DFT results

AcGaAlH (space group P3m1)
functional: r2SCAN
mean Bader charge (Ac): 1.67 e
mean Bader charge (Ga): -2.12 e
mean Bader charge (Al): 1.29 e
mean Bader charge (H): -0.83 e